DFT results

Task: estimate the r²SCAN result for Nb₂SrKO₆F (Immm, No. 71).
Answer: static dielectric constant ε0 25.1

Task: estimate the r2SCAN and r2SCAN+rVV10 result for GaSiTe₃ (P3̄1m, No. 162).
Answer: static dielectric constant ε0 22.4

Q: What does r2SCAN+U+rVV10 and HSE06 give for Rb3W2Cl9 (P63/mmc)?
A: The static dielectric constant ε0 is 6.0.

Task: estimate the r²SCAN result for NbBaO₂N (P4mm, No. 99).
Answer: static dielectric constant ε0 35.8